Simulation summary

HSE run on Al on Zr's site in a stack of amorphous ZrO2 between TiN(001) electrodes with 5.2 more O per nm², 2.5 Å from the electrode's outer plane at interface 1, at a site bonded to 1 N + 6 O, 8.6×10¹³ per cm² (remark: one site in one model; includes a wider rearrangement of the stack; only its sign was checked against measurements) finished: change in n-type Schottky barrier height, ΔSBH_n (positive with rising EWF) = 0.18 eV
r²SCAN run on Y-for-Hf substitution in the TiN(001)/a-HfO2/TiN(001) stack (excess O: 5.2 nm⁻²), interface #1, 2.8 Å from the electrode's outermost atomic layer, first shell of 1 N and 7 O, 8.6×10¹³/cm² (remark: one site in one model; only its sign was checked against measurements) finished: change in n-type Schottky barrier height, ΔSBH_n (positive with rising EWF) = 0.12 eV
HSE run on extra Cl atom at an interstitial site in an Ru(0001)/a-Al2O3/Ru(0001) sandwich, distance to the outermost electrode plane 2.0 Å, interface 1, sheet density 10.5×10¹³ cm⁻² (remark: one site in one model; run without spin; only its sign was checked against measurements) finished: change in n-type Schottky barrier height, ΔSBH_n (positive with rising EWF) = 0.00 eV
r²SCAN run on interstitial H in a stack of amorphous SiO2 between TaN(001) electrodes with 4.0 more O per nm², 3.2 Å inside the electrode from interface 1, 8.0×10¹³ per cm² (remark: one site in one model; only its sign was checked against measurements) finished: change in n-type Schottky barrier height, ΔSBH_n (positive with rising EWF) = -0.07 eV
LAK run on Cl replacing O in the TiN(001) / a-Ta2O5 / TiN(001) stack with 5.2 O atoms per nm² in excess, interface #1, 2.2 Å from the electrode's outermost atomic layer, first shell of 1 Ta and 1 Ti, 8.6×10¹³/cm² (remark: one site in one model; only its sign was checked against measurements) finished: change in n-type Schottky barrier height, ΔSBH_n (positive with rising EWF) = -0.07 eV